{"compound": "B2 N1 P1", "space_group": "Pmc21", "method": "GFN1-xTB (tight binding)", "excess enthalpy over a mechanical mixture of P63mc BN and P63mc BP [meV/atom]": 373.1}